compound  system  method  remark  result
gaseous Hf(OMe)4(NHMe2)⁺  doublet, in loosely held pieces, cation of: (dimethylamine)tetramethoxohafnium  ωB97X-D3(BJ)  DFT may falsely share the charge between the ion's pieces  minimum interatomic separation between Hf and O 1.906 Å; Hf-N internuclear distance 3.643 Å
gaseous Hf(OMe)4(SMe2)  -  PBE0-D3(BJ)  -  shortest Hf-O bond in the coordination sphere of the central atom 1.919 Å; r_max(Hf–O), central atom to ligand 1.965 Å; r(Hf-S) between the central atom and the ligand 2.875 Å; IAO partial charge of the central Hf atom 1.52 e; Bader charge of the central Hf atom 2.67 e
gaseous Hf(OMe)4(OH2)  name: aquatetramethoxohafnium  ωB97X-D3(BJ)  -  shortest central atom–ligand distance d(Hf–O) 1.931 Å; max. central atom-ligand distance d(Hf-O) 2.406 Å; smallest oxygen–hafnium–oxygen angle 73 deg; largest angle subtended at Hf by two O atoms 169 deg
gaseous HfO(OH)⁻  singlet, anion of: hydroxooxohafnium  ωB97X-D3(BJ)  -  shortest central atom–ligand distance d(Hf–O) 1.781 Å; max. central atom-ligand distance d(Hf-O) 1.999 Å; θ(O–Hf–O) 112 deg